Within r²SCAN, Ce2Ni2Sn (Immm) is found to have a V/N of 21.1 Å³/atom.
Within r2SCAN+rVV10, TlGeBrF2 (#11) is found to have a V/N of 23.4 Å³/atom.